Computed values

Q: What does r²SCAN give for Al3NiCu2 (P4/mmm) (cell parameters taken from Ru2NiAl3)?
A: The electronic DOS in a window of about ±0.2 eV centered on the Fermi energy is 0.198 states/eV per atom.

Task: estimate the vdW-DF-C09 result for Ir3Co (Pm-3m).
Answer: electronic DOS in a window of about ±0.2 eV centered on the Fermi energy 1.391 states/eV per atom and mean Fermi velocity ⟨v_F⟩ 4.118 10⁵ m/s

Task: estimate the N12 result for IrRhSrGe2 (I-4m2) (biaxial ε_∥ = +1.5%, (110) plane).
Answer: electronic DOS in a window of about ±0.2 eV centered on the Fermi energy 0.304 states/eV per atom, strain energy E_s 5.186 meV per atom and avg. in-plane stress (+ = tension) 3.160 GPa

Task: estimate the PBEsol result for NbRu2Ni (P4/mmm) (-3.6% biaxial strain in the (100) plane, other dimensions held).
Answer: electronic DOS in a window of about ±0.2 eV centered on the Fermi energy 0.755 states/eV per atom, mean Fermi velocity ⟨v_F⟩ 4.630 10⁵ m/s, strain energy E_s 77.34 meV per atom and avg. in-plane stress (+ = tension) -27.55 GPa

Task: estimate the r²SCAN result for Co2IrSc (P4/mmm) (cell parameters taken from ScIrRh2).
Answer: electronic DOS in a window of about ±0.2 eV centered on the Fermi energy 0.612 states/eV per atom, mean Fermi velocity ⟨v_F⟩ 3.520 10⁵ m/s, near-E_F spin polarization -55.89 % and maximum local spin moment 1.888 μ_B

Q: What does HISS give for Ni4MoHf5 (P4/mmm)?
A: The electronic DOS in a window of about ±0.2 eV centered on the Fermi energy is 0.559 states/eV per atom.

Q: What does GAM give for Al5Cu4Mn (P4/mmm) (remark: doubtful)?
A: The electronic DOS in a window of about ±0.2 eV centered on the Fermi energy is 0.309 states/eV per atom.

Task: estimate the LDA result for CV2 (P-3m1).
Answer: electronic DOS in a window of about ±0.2 eV centered on the Fermi energy 0.597 states/eV per atom and mean Fermi velocity ⟨v_F⟩ 2.088 10⁵ m/s

Task: estimate the AM05 result for B2 RuTi.
Answer: electronic DOS in a window of about ±0.2 eV centered on the Fermi energy 0.253 states/eV per atom and mean Fermi velocity ⟨v_F⟩ 7.376 10⁵ m/s

Task: estimate the rev-vdW-DF2 result for Ga6CoBa (P4/mmm).
Answer: electronic DOS in a window of about ±0.2 eV centered on the Fermi energy 0.473 states/eV per atom

Task: estimate the optB88-vdW result for FeTiGe (P63/mmc).
Answer: electronic DOS in a window of about ±0.2 eV centered on the Fermi energy 0.860 states/eV per atom

Q: What does HSE06+D3(BJ) give for W2NbS3Te3 (Cm) (biaxially strained by +2.4% in the (100) plane, cell otherwise fixed)?
A: The electronic DOS in a window of about ±0.2 eV centered on the Fermi energy is 0.245 states/eV per atom.